Simulation summary

crystal, symmetry, case, functional, remark, result
RuTi, Pm-3m, "Sb on Ti's site, rich limits set by the pure elements or spontaneous vacancies, ignoring other compounds", RPBE on r2SCAN geometries, not checked against measurements, "Sb impurity formation energy in the Ru-rich limit, referenced to bulk Sb -0.31 eV; Sb impurity formation energy in the Ti-rich limit, referenced to bulk Sb 1.17 eV"
Mo, Im-3m, "B-H pair (interstitial B and interstitial H), 108-site supercell, 2.51 Å apart, sharing 2 host neighbours, B beside 6 Mo, H beside 4 Mo", r2SCAN, not checked against measurements, Eb (positive if bound) 0.067 eV
"amorphous mixed oxide of indium, gallium and zinc in the atomic proportions 3:2:1", -, "In atom (neighbours O at 2.05, 2.22, 2.29, 2.36, 2.42 and 2.51 Å; nearest metal Zn at 3.04 Å; 2.57 Å from the defect) with the most spin in its sphere at an O vacancy holding one H (charge 0; as H on metal; the missing O was bonded to 4 In; nearest metals In at 2.1 Å, In at 2.1 Å, In at 2.1 Å, In at 2.6 Å and In at 2.9 Å)", HSE06 on r2SCAN geometries, a learned potential made the glass; it may ionize in a larger cell; this form is never the stable one in HSE06, s-like net spin within the atom's PAW radius 0.103 electrons; p component of the local spin magnetization in the PAW sphere 0.054 electrons; d-projected spin population within the atomic PAW sphere 0.009 electrons
a-ZrO₂/a-SiO₂ interface with a nearby oxygen vacancy, -, "z = 0.6 Å into a-ZrO₂ (z = 0 at interface 2), bonding neighbors: 1 Si, 2 Zr", HSE06, one site in one model; shallow levels aren't counted; the defect moves or rebonds away from this site; includes a wider rearrangement of the stack; a lower structure may be missing, thermodynamically stable charge state with EF at the valence band maximum of amorphous ZrO₂ 2 e; stable charge state at the CBM of amorphous ZrO₂ -2 e
third transition state in the aqueous oxidation of the Si-Ge bond of SiH2(OH)-GeH3 (a cluster model of SiGe) by peracetic acid with HF, -, "3 further explicit waters, etchant at 1 mol/L, its parts already together, multistep oxidation; at this point: Ge-O forms, Si-Ge breaks and O-O breaks", ωB97M-V/SMD//B3LYP-D4, -, Wiberg bond index of the Si–Ge bond to the leaving group 0.67; central Si atomic charge (IAO) 1.08 e; IAO partial charge of the leaving germanium atom 0.06 e
(0001) face of beta-Si₃N₄ with surface densities of 6.0 nm⁻² F and 6.0 nm⁻² NH, -, "C atom (bonded to 3 H and Al; one of 2 alike) of intact adsorbed AlMe2Cl, 0.67 nm⁻² coverage", PBEsol ΔSCF on r2SCAN+rVV10 geometries, not checked against measurements, C 1s core-level shift (CLS) referenced to C coordinated by 3 H and Al in the free AlMe2Cl molecule -1.43 eV
the reaction SiH2Cl* → SiH2* + Cl* on Sc/Si-terminated ScSi(010) (axes c < a < b), -, -, RPBE//rev-vdW-DF2, -, activation energy from the adsorbed reactant 0.02 eV
(101) surface of α-cristobalite SiO₂ with a single-silanol density of 4.9 nm⁻², -, "O atom (in C10H10O3Y; bonded to O and C; one of 2 alike) of the adsorbed product of the step O-Y(C5H5)2* + O3 → O-Y(C5H5)(C5H5O3)* (earlier: YCp3 binds at O-H and loses Cp as CpH), 0.61 nm⁻² coverage", r2SCAN ΔSCF on r2SCAN+rVV10 geometries, "not checked against measurements; the product may have lower forms; less sure, as electrons probably drifted into a level that the hole pulls down", "BE(O 1s) − BE(O 1s, O bonded to O in O₃ gas) -2.95 eV; O 1s final-state shift with respect to O bound to O in gas-phase O₃ -1.83 eV"
aqueous [Ga(NH₂OH)₃(H₂O)₃]³⁺ ion, -, "octahedral, singlet, ligand bound by 3 O on N, protonated at amine N ×3; ligand, in any protonation state: hydroxylamine", B3LYP-D4/C-PCM with no outer waters, -, bond length from Ga to the ligand's O on N 1.961 Å; d_min(Ga–OH2) 2.034 Å; Ga–H2O bond length (max) 2.043 Å
pristine Rh(111) slab, -, "band of the C-H stretch of CH bonded to two C and Rh (the lower in wavenumber of 2 such; one mode per cell) at the reacting site after the step RuCp2 → Ru(C5H5)* + C5H5*, computational cell 1.0 nm² in area", r2SCAN+rVV10, not checked against measurements; the product may have lower forms, infrared band strength per cell for out-of-plane polarisation 0.4 km/mol
reaction Rh(CO)* → Rh* + CO* on Si-terminated MnP-type RhSi(011) (axes b < a < c) precovered with 15.2 Si per nm², -, slab area 1.58 × 10⁻¹⁴ cm² per cell, optB88-vdW//rev-vdW-DF2, the same calculation in rev-vdW-DF2 missed its lab check on clean surfaces' barriers; the surface itself rearranges; the clean surface was searched harder than the layer, ΔETS relative to the clean surface (gas-phase reference for both) -1.12 eV
"amorphous mixed oxide of indium, gallium and zinc in the atomic proportions 2:3:1", -, "O atom (neighbours Ga at 1.84 Å (which has 4 O), Ga at 2.05 Å (5 O), Zn at 2.14 Å (5 O), Zn at 2.34 Å (4 O)), defect-free, melt-quenched sample 3, broadened by 1 eV, energy scale aligned to the experimental peak of ZnO", LAK with a full core hole on r2SCAN geometries, such values missed their lab check; a learned potential made the glass, leading-edge position of the O K-edge XAS at σ_abs = 0.25 Mb 532.07 eV; centre of gravity of the oxygen K-edge X-ray absorption spectrum over 528–548 eV 538.32 eV; location of the 1st of 2 maxima in the O K-edge absorption cross-section 534.3 eV; energy of the 2nd of 2 peaks in the O K-edge XANES 541.3 eV
amorphous In-Ga-O with In:Ga = 1:2, -, "In atom (with a share of the trapped electrons; neighbours O at 2.09, 2.14 and 2.22 Å; nearest metal In at 2.83 Å; 1.82 Å from the defect) at an O vacancy holding one H (charge -1; as H on metal; the missing O was bonded to 2 In and 2 Ga; nearest metals In at 1.8 Å, Ga at 2.0 Å, In at 2.1 Å, Ga at 2.5 Å and Ga at 3.7 Å)", r2SCAN ΔSCF, "not checked against measurements; a learned potential made the glass; metals trap two of the electrons, and in HSE06 such forms are almost never as stable as charge +1; without the cell's charged background, about 0.2 eV higher per unit of positive charge", In 3d core-level binding energy shift relative to the In average in the defect-free film -0.64 eV
a-InGaZnO₄ surface at a coverage of 6.9 OH/nm², -, "band of the bend of OH bonded to Ga and In (the higher in wavenumber of 2 such; one mode per cell) at the reacting site after the step O-GaMe2* + H2O → O-GaMe(OH)* + CH4 (earlier: GaMe3 binds at O-H and loses Me as CH4), computational cell 1.2 nm² in area", PBEsol, "such values missed their lab check in r2SCAN+rVV10; one small patch, and a learned potential made the glass; the product may have lower forms", harmonic vibrational frequency 1013 1/cm
"amorphous mixed oxide of indium, gallium and zinc in the atomic proportions 1:4:1", -, "O atom (bonded to 1 In and 2 Ga; 3.27 Å from the defect) at interstitial H (charge +1; as a hydroxyl; nearest metals Ga at 2.5 Å, Ga at 2.6 Å, Ga at 2.6 Å, Ga at 3.1 Å and Ga at 3.2 Å)", r2SCAN, such values missed their lab check; a learned potential made the glass, C_Q(¹⁷O) 4.20 MHz; electric field gradient asymmetry parameter 0.57
reaction Ti(N(CH3)2)CpN* → Ti(N(CH3)2)(Cp)* + N* on N/Ti-terminated TiN(100), -, -, optB88-vdW//rev-vdW-DF2, this method puts whole depositions too far uphill, reaction energy with each species adsorbed separately 2.61 eV
"amorphous mixed oxide of indium, gallium and zinc in the atomic proportions 5:1:6", -, "O atom (bonded to 2 In and 1 Zn; 1.87 Å from the defect) at interstitial H (charge -1; as a hydroxyl; nearest metals Zn at 2.3 Å, Zn at 2.6 Å, In at 2.7 Å, In at 2.9 Å and In at 2.9 Å)", r2SCAN, "not checked against measurements; a learned potential made the glass; it may ionize in a larger cell; metals trap two of the electrons, and in HSE06 such forms are almost never as stable as charge +1; includes a lasting rearrangement of the glass; without the cell's charged background, about 0.2 eV higher per unit of positive charge; with the core hole its sign may differ", "initial-state O 1s core-level binding energy shift relative to the O average in the defect-free film -0.04 eV; O 1s binding energy shift without final-state effects, relative to the same atom in the absence of the defect 0.26 eV"
reaction ZrCp2Cl2(g) + 2 SiCl4(g) + 10 H2(g) → ZrSi2(s) + 5 C2H4(g) + 10 HCl(g), -, -, RPBE//rev-vdW-DF2, "this method missed its lab check, putting depositions too far uphill", electronic contribution to the reaction energy 7.46 eV; reaction Gibbs energy at 200 °C with all gaseous species at partial pressures of 1 bar 5.58 eV; reaction Gibbs energy at 300 °C with all gaseous species at partial pressures of 1 bar 5.06 eV; reaction Gibbs energy at 400 °C with all gaseous species at partial pressures of 1 bar 4.56 eV
O_i close to the Si(001)–HfSiO₄ boundary, -, "7.1 Å into the amorphous HfSiO4 from interface 2, the lower (001) face of Si against HfSiO4, bonded to 1 Hf + 1 O at charge 0, bonded to 1 Hf + 1 Si at charge -2", HSE06, one site in one model; one charge is only metastable; this method missed its lab check; includes rebonding, configuration coordinate displacement ΔQ for the 0/-2 transition 18.2 amu^½ Å
fluorinated (1̄11)-oriented slab of monoclinic ZrO₂ with 18.0 × 10¹⁴ fluorine atoms per cm², -, "ligand transfer F* + SiCl3(CH3) → Cl* + SiFCl2(CH3), which hands Cl to a top Zr atom (originally bonded to 5 F and 3 O), periodic surface cell, 1.33 nm² in area", transition-state theory on rev-vdW-DF2//r2SCAN+rVV10, "r2SCAN+rVV10 missed its lab check on barriers; a higher saddle may lie on the way; the starting site has a lower form; the surface is metastable, as it has a lower form", "log10 of the gas-surface reaction rate per open site in s⁻¹ at 1 Torr and 150 °C, gas phase as the initial state -7.0; log10 of the gas-surface reaction rate per open site in s⁻¹ at 1 Torr and 250 °C, gas phase as the initial state -5.6; log10 of the gas-surface reaction rate per open site in s⁻¹ at 1 Torr and 350 °C, gas phase as the initial state -4.6; common logarithm of the elementary-step rate constant in s⁻¹ at 150 °C, referenced to the adsorbed state 0.1; common logarithm of the elementary-step rate constant in s⁻¹ at 250 °C, referenced to the adsorbed state 2.3; common logarithm of the elementary-step rate constant in s⁻¹ at 350 °C, referenced to the adsorbed state 3.7"
GaN, -, "complex formed by substitutional As on the N site and substitutional B on the Ga site (As_N–B_Ga), charge +4, C1 symmetry, local vibrational mode: the 3rd highest of 5 found about its light atoms, mostly of atoms other than the defect's B", HSE06 at r2SCAN's lattice, further local modes may be missing; may lie within the host's longitudinal optical band, harmonic frequency 761 1/cm
the first transition state in the aqueous cleavage of the Ga-N bond of GaCl2(H2O)-NHGa(OH)2(H2O) (a cluster model of GaN) by HF with H3O⁺, -, "3 further explicit waters, etchant at 1 mol/L, its parts already together, a path on which the metal first binds the new group; at this point: Ga-F forms", B3LYP-D4/C-PCM, -, internuclear distance of the scissile Ga–N bond to the leaving group 1.957 Å; imaginary frequency magnitude 107 1/cm; d(Ga–F) of the forming bond 2.569 Å; bond angle between the attacking and departing groups 78 °
"bare NiSi (010) substrate (Pnma axes, b < a, c)", -, "surface Ni atom (bonded to H and 4 Si, and to Si of the adsorbate; 0.1 Å above the adsorbate-free surface's top heavy atom) beside intact adsorbed SiH2(NHtBu)2, 0.44 nm⁻² coverage", r2SCAN ΔSCF on r2SCAN+rVV10 geometries, "its lab check passed, but had no case like this; the thin slab distorts; the surface is metastable, as it has a lower form; its calibration, in a metal, may not carry over", Ni 2p3/2 core-level binding energy relative to EF (calibrated against one experimental peak) 853.50 eV
amorphous In-Zn-O with In:Zn = 5:1, -, "H atom (of a hydroxyl; nearest O at 0.972 and 2.27 Å; its O has In at 2.22 Å (which has 6 O), In at 2.29 Å (5 O), In at 2.40 Å (6 O)) at interstitial H (charge -1; as a hydroxyl; nearest metals Zn at 2.6 Å, In at 2.6 Å, In at 2.7 Å, In at 2.8 Å and In at 2.8 Å)", r2SCAN, "such values missed their lab check, which had only other elements; a learned potential made the glass; it may ionize in a larger cell; metals trap two of the electrons, and in HSE06 such forms are almost never as stable as charge +1; includes a lasting rearrangement of the glass", ²H C_Q 0.278 MHz; electric field gradient asymmetry parameter 0.02